DFT results

formula & space group & system & functional & largest wavenumber from the one-atom partial Hessian (rest of the lattice frozen) [cm^-1] & Einstein wavenumber along the intermediate principal axis (all other atoms fixed) [cm^-1] & Einstein-oscillator wavenumber ν̃_E for one atom vibrating along its axis of smallest force constant in an otherwise rigid lattice [cm^-1] \\
\hline
wurtzite aluminum nitride & #186 & nitrogen–sulfur defect pair ($\mathrm{N_{i}}$–$\mathrm{S_{N}}$), charge 0, Cs symmetry, atom: the defect's N, with 1 S and 3 Al as neighbours & DFT (r2SCAN) & 819 & 787 & 439 \\